Calculated properties

RPBE ΔSCF on r²SCAN+rVV10 geometries predicts that a surface Ti atom (bonded to 5 N, and to Si of the adsorbate; level with the adsorbate-free surface's top heavy atom) beside the adsorbed product of the step SiH2I2 → SiH2I* + I* on bare TiN(100) (coverage 0.86 per nm²) (remark: its lab check passed, but had no case like this; the program warned about the relaxation's electronic state; the product may have lower forms) has a ΔE_B(Ti 2p3/2) relative to the substrate line of 0.06 eV.
HSE06 ΔSCF on r²SCAN+rVV10 geometries predicts that a surface Ti atom (bonded to 5 O, and to Cl of the adsorbate; 1.6 Å below the adsorbate-free surface's top heavy atom) beside intact adsorbed SiH2Cl2 on hydroxylated anatase TiO2(001) surface (4.7 terminal OH/nm²) (at a coverage of 0.78/nm²) (remark: its lab check passed, but had no case like this; the real surface's full reconstruction is left out; partly dissociated, with a bond stretched by over 18%; less sure for a transition metal in a compound) has a ΔE_B(Ti 2p3/2) relative to the substrate line of -0.13 eV.